DFT results

monoclinic zirconia, Ga atom occupying a Zr lattice site (Ga_Zr), charge -1, atom: Zr with 7 O at 2.06 to 2.30 Å, 3.5 Å from the defect | HSE06 ΔSCF on r2SCAN geometries (remark: such values missed their lab check, which had only other elements) | ΔE_B(Zr 3d) relative to the perfect crystal -0.37 eV